Formula & Case & Method & Remark & Result \\
\hline
clean (0001)-oriented α-Al$_{2}$O$_{3}$ surface & O atom (in C2H3O2; bonded to C, and to Al of the surface) of reacted acetic acid (split into C2H3O2 (on Al) and H (on O)), surface coverage 0.73 nm⁻² & r2SCAN ΔSCF on r2SCAN+rVV10 geometries & other products may be lower & O 1s XPS binding energy referred to the vacuum level of the surface before adsorption and calibrated to a single measured peak 537.59 eV; O 1s core-level shift with respect to the substrate line 2.25 eV; O 1s core-level shift excluding final-state screening, relative to the same line of the substrate 1.43 eV; screening component of the substrate-referenced oxygen 1s binding-energy shift 0.82 eV \\
hydroxylated monoclinic HfO2(-111), with 2.3 terminal OH and 2.3 bridging OH per nm² & O atom (in C6H15O3Si; bonded to C and Si) of the adsorbed product of the step O-H* + Si(OEt)4 → O-Si(OEt)3* + EtOH, coverage 0.76 per nm² & PBEsol ΔSCF on r2SCAN+rVV10 geometries & its lab check passed, but had no case like this; the product may have lower forms & O 1s XPS binding energy referred to the vacuum level of the surface before adsorption and calibrated to a single measured peak 536.53 eV; O 1s core-level shift with respect to the substrate line 1.18 eV \\
α-cristobalite SiO2(101) with 4.9 single silanols per nm² & surface O atom (bonded to H and Si, and to In of the adsorbate; donating an H bond to O; 0.2 Å below the adsorbate-free surface's top heavy atom) beside intact adsorbed InMe3, coverage 0.61 per nm² & PBEsol ΔSCF on r2SCAN+rVV10 geometries & its lab check passed, but had no case like this & O 1s XPS binding energy referred to the vacuum level of the surface before adsorption and calibrated to a single measured peak 538.67 eV; O 1s core-level shift with respect to the substrate line 0.73 eV \\
clean amorphous InGaZnO$_{4}$ & surface O atom (bonded to 2 Zn, and to C of the adsorbate; 0.8 Å below the adsorbate-free surface's top heavy atom) beside intact adsorbed hexafluorobutadiene, surface coverage 0.86 nm⁻² & r2SCAN ΔSCF on r2SCAN+rVV10 geometries & its lab check passed, but had no case like this; one small patch, and a learned potential made the glass; a bond of the surface opens & O 1s XPS binding energy referred to the vacuum level of the surface before adsorption and calibrated to a single measured peak 538.43 eV; O 1s core-level shift with respect to the substrate line 2.39 eV; O 1s core-level shift excluding final-state screening, relative to the same line of the substrate 1.36 eV; screening component of the substrate-referenced oxygen 1s binding-energy shift 1.03 eV \\